Calculated properties

formula, case, method, remark, segregation energy from the same defect in bulk TiSi2 (negative if bound) [eV]
diffusion of the Si self-interstitial along the (131) twin boundary in C54 TiSi2, a < b < c, RPBE, not checked against measurements, -0.25
diffusion of the Si vacancy along the coincidence interface of C54 TiSi2(001) with Ru(0001), "matched at 1:3 surface cells, rotated by 29.9°, Ru strained by 2% and 1.4%, with a the shortest axis and c the longest", r2SCAN, this method missed its lab check; an idealized interface, -0.59
diffusion of the Si vacancy along the metastable form of the coincidence interface of C54 TiSi2(001) with N-terminated wurtzite AlN(000-1), "supercell of 4:9 surface unit cells, 0.1° in-plane rotation, 2.5% and 1.9% strain applied to AlN, indexed with a < b < c", PBEsol, the same calculation in r2SCAN missed its lab check; an idealized interface; the clean interface may be only metastable, -2.52
diffusion of the Si self-interstitial along the coincidence interface of C54 TiSi2(001) with two sheets of graphene, "matched at 1:4 surface cells, rotated by 0.1°, graphene strained by -2.8% and -3.4%, with a the shortest axis and c the longest", r2SCAN+rVV10, the same calculation in r2SCAN missed its lab check; an idealized interface, -1.61
diffusion of the Ti self-interstitial along the coherent interface of C54 TiSi2(001) with O-terminated α-quartz SiO2(0001), "supercell of 1:1 surface unit cells, 0.1° in-plane rotation, -2.9% and -3.4% strain applied to SiO₂, indexed with a < b < c", RPBE, "the same calculation in r2SCAN missed its lab check; an idealized interface; metastable, as the host can rebuild around the defect; not relaxed in its magnetic state", -2.79
diffusion of the Ti vacancy along the coincidence interface of C54 TiSi2(001) with Si-terminated 3C-SiC(111), "supercell of 3:7 surface unit cells, 10.7° in-plane rotation, 1.6% and 1% strain applied to SiC, indexed with a < b < c", r2SCAN, this method missed its lab check; an idealized interface; may depend on the cell's width, -2.24